Calculated properties

According to WC, a (0001)-oriented corundum-type V$_{2}$O$_{3}$ surface (R-3c) (7.2 Å thick layer) (remark: doubtful: it includes the strain energy of another functional's geometry) has a surface energy of 1.78 J/m2.

According to PBEsol, a neutral silicon vacancy in willemite-II Si$_{3}$N$_{4}$ (I-43d) (28-atom supercell, Si-rich conditions) has a formation energy of 10.82 eV.

At the HSE06 level, pyrochroite H$_{2}$MnO$_{2}$ (remark: not the ground state) shows a theoretical band gap of 2.78 eV.

At the PBEsol level, monoclinic MgZn$_{3}$O$_{4}$ (magnesium zinc oxide) (Pm) (remark: doubtful) shows a static dielectric constant of 8.7.

According to PET-MAD-S 1.6 (machine-learned potential), a neutral silicon vacancy (site 3 of 4) in orthorhombic HfTiSi$_{4}$ (hafnium titanium silicide) (Amm2) (30-atom supercell, elemental reference states) has a formation energy of 1.54 eV.

According to PW91, a silver-for-zinc substitution in rutile ZnF$_{2}$ (biaxial ε$_{∥}$ = +1.6% on (001), 12.5% Ag) has a theoretical widest gap near the Fermi level of 2.462 eV and a theoretical gap between filled and empty levels of 0.000 eV. In the lab, undoped ZnF2 (P42/mnm) shows a band gap of 7.0 eV.

According to PET-OMAD-S (machine-learned potential), a (111)-oriented fluorite-type NiSi$_{2}$ surface (15.7 Å thick layer) has a surface energy of 1.14 J/m2.

At the PBEsol+D3 level, the (10-10) surface of MgZn5O6 (P31m) (9.7 Å film) shows an ionization energy of 6.06 eV.